formula  symmetry  system  functional  result
SmRbS2  R-3m  valence-band holes  r²SCAN + SOC  Seebeck coefficient at 600 K and a carrier concentration of 1e+18 cm⁻³ 646 uV/K; Seebeck coefficient at 600 K and a carrier concentration of 1e+19 cm⁻³ 449 uV/K; Seebeck coefficient at 600 K and a carrier concentration of 1e+20 cm⁻³ 263 uV/K; Seebeck coefficient at 600 K and a carrier concentration of 1e+21 cm⁻³ 124 uV/K
In(NH3)(NH2)F2  P21/c  electrons  HSE06 + SOC  peak τ-scaled power factor σS²/τ at room temperature 2.8 ×10¹⁰ W/(m K² s); peak τ-scaled power factor σS²/τ at 600 K 7.8 ×10¹⁰ W/(m K² s); peak τ-scaled power factor σS²/τ at 900 K 14 ×10¹⁰ W/(m K² s)
CrCaSrF7  Pnma  calculated at 300 K  r²SCAN+U  50% quantile of the κ_L-weighted phonon frequency distribution for a 100 nm grain size 75 cm-1; 90% quantile of the κ_L-weighted phonon frequency distribution for a 100 nm grain size 297 cm-1
TiPtSr2O6  P21/c  -  r2SCAN  root-mean-square displacement of strontium atoms along a at 298 K 0.086 Å; RMS atomic displacement (Sr, b axis, 298 K) 0.085 Å; 298 K rms displacement ⟨u_c²⟩^(1/2) of strontium atoms 0.082 Å; root-mean-square displacement of platinum atoms along a at 298 K 0.054 Å; RMS atomic displacement (Pt, b axis, 298 K) 0.048 Å; 298 K rms displacement ⟨u_c²⟩^(1/2) of platinum atoms 0.048 Å